First-principles data

We ran rev-vdW-DF2//r²SCAN+rVV10 on the reaction O-H* + Ru(EtCp)2 → O-Ru(EtCp)* + EtCpH (first ligand exchange) on hydroxylated α-Al₂O₃(0001) with 15.3 bridging OH/nm² (slab model with a 1.37 nm² lateral cell) (remark: r2SCAN+rVV10 missed its lab check on barriers) and found that its E_a from the adsorbed state is 3.50 eV, its E_TS − E(separated reactants) is 2.61 eV and its E_b,rev referenced to the adsorbed products is 0.51 eV.
When the reaction C3H9Si* + H2O → C3H10OSi + H* at a full inhibitor layer of (dimethylamino)trimethylsilane (bound by SiMe3(NMe2) + H* → SiC3H9* + C2H7N; 3.9 per nm²) on amorphous Ta₂O₅ surface with an OH density of 4.7 nm⁻² (1.27 nm² of surface per supercell) is calculated with rev-vdW-DF2//r²SCAN+rVV10 (remark: r2SCAN+rVV10 missed its lab check on layers' densities and losses; a higher saddle may lie on the way; one patch of a glass that a learned potential made; the slab has a lower form), the activation barrier relative to the adsorbed state is 1.71 eV and the energy of the transition state with respect to the separated reactants is 1.05 eV.
When the reaction SiH3Cl(g) → SiH2Cl* + H* (dissociative adsorption) at two neighbouring top atoms (bare Si and bare Si) on otherwise H-terminated Si(111) (slab model with a 1.15 nm² lateral cell) is calculated with HSE06-D3(BJ)//r²SCAN+rVV10 (remark: r2SCAN+rVV10 missed its lab check on barriers), the E_a from the adsorbed state is 0.09 eV, the E_TS − E(separated reactants) is -0.33 eV, the activation energy of the reverse reaction is 2.37 eV and the E_a,overall (largest energy increase from any state to a later one) is 0.09 eV.
We ran r²SCAN+rVV10 on the reaction Si-O + H2O → Si-OH + H-O of one molecule with one Si-O bond in glassy MgSiO₃ (for cleavage of an individual 1.6 Å Si–O bond chosen for a low-lying transition state, target Si bearing 4 O, departing O shared by 1 Si and 3 Mg at 116°, 118° and 139° to that bond) (remark: barely checked against measurements; a learned potential made the glass; other bonds change too; probably about 0.2 eV too low, to judge by coupled cluster on molecules; the search is unsure in glasses with a metal; includes the molecule's move from another atom, where it may react more easily; the attacked bond doesn't fully break) and found that its activation energy E_a from the lowest-energy pre-reaction state at the bond is 1.23 eV.